At the PW91 level, HgMg5S4Se2 (space group Cm) shows a hole eff. mass (directional harmonic avg.) of 0.581 m_0.